Calculated properties

rev-vdW-DF2 run on CH3CHI adsorbed on Ir(111) precovered with 2.5 Me-amd per nm², 1.61 nm² cell, Me-amd: N,N'-dimethylacetamidinate (remark: this method missed its lab check on clean surfaces) finished: formation energy (gas-phase references: CH4, HI, H2) = 0.65 eV
DFT-r2SCAN run on tetragonal SrTiO3 (I4/mcm), Ru on Ti's site, net spin 2 μB at charge +2 and 3 μB at charge +1 (remark: depends on the cell's size; the host itself traps this carrier about as well; may include a distortion of the host itself; this method missed its lab check) finished: charge-state transition level (2+/+) referenced to the VBM = 0.13 eV, charge-state transition level (2+/+) under the CBM = 2.17 eV